At the rev-vdW-DF2 level, adsorbed CN on Ru(0001) with preadsorbed N at 5.9 atoms/nm² (lateral cell area: 1.02 nm²) (remark: this method missed its lab check on clean surfaces) shows a reaction energy to form it from the gases CH$_{4}$, NH$_{3}$ and H$_{2}$ of 2.34 eV and an adsorption energy penalty vs. the clean surface (positive = weaker binding) of 0.66 eV.
At the r2SCAN+rVV10//rev-vdW-DF2 level, Co(cyclo[C(CHCH3)CHCHCHCH]) adsorbed on Si-terminated CoSi2(111) (remark: the same calculation in rev-vdW-DF2 missed its lab check) shows an energy of formation from Co(s), CH$_{4}$(g) and H$_{2}$(g) of 6.31 eV.
According to hybrid DFT (HSE06), N on O's site in amorphous Ga-Zn oxide (Ga:Zn = 1:1) (at an O site originally bonded to Ga at 1.91 Å, Zn at 1.98 Å, Zn at 2.00 Å, Zn at 2.02 Å, Fermi level at the conduction band minimum, against ½N2 and ½O2) (remark: a learned potential made the glass; not checked against measurements, and a related check on crystals missed; a single hole may be bound too weakly; one site in one model) has a formation energy at charge 0 of 4.88 eV.
At the optB88-vdW//rev-vdW-DF2 level, Ta(CH$_{3}$)$_{2}$ adsorbate on Al$_{3}$Ta(110), Al-terminated (remark: the same calculation in rev-vdW-DF2 missed its lab check) shows an energy of formation from Ta(s), CH$_{4}$(g) and H$_{2}$(g) of 1.76 eV.